With M06-SX, we obtain for B2 IrAl (biaxially strained by +1.5% in the (110) plane) a volume of 13.6 Å³ per atom.
Calculations on tetragonal AgSn$_{2}$ (space group No. 140) with PET-OMat-S (machine-learned potential) yield a highest zone-centre vibration of the computed cell of 148.9 cm⁻¹.
With DFT (r2SCAN), we obtain for cubic Pt$_{3}$Al (+1.6% biaxial strain parallel to (110), zero out-of-plane strain) a mean distance to the nearest neighbour of 2.750 Å, a shortest distance from Al to its first shell of neighbours of 2.750 Å and a longest distance from Al to its first shell of neighbours of 2.794 Å.
Calculations on trigonal ScGaAl$_{2}$N$_{4}$ (space group No. 156) (+0.5% strain applied along the [0001] axis) with WC yield a calculated smallest direct gap of 3.060 eV.